compound & space group & method & mean V–neighbor distance (5 nearest neighbors) [Å] \\
\hline
TiV2NbO8 & Pm & PBEsol & 1.883 \\
Hf2TiVTa4Ge4 & #38 & r2SCAN & 2.731 \\